Computed values

[HSE06] 4H-carborundum in P6_3mc, interstitial gold atom, 4H polytype, charge +2, spin 1/2, about Cs symmetry, nucleus: Au with 4 C at 2.04 to 2.38 Å and 1 Si at 2.31 Å, part of the defect, 2.1 Å from the atom with the most spin (remark: transition-metal guests' couplings missed their lab check; rough, as it's sensitive to the k-mesh; the orbital term is left out, and may be large): ¹⁹⁷Au Fermi contact term a_iso = -25.9 MHz, ¹⁹⁷Au hyperfine anisotropy parameter (A_∥ − a_iso)/2 = 22.3 MHz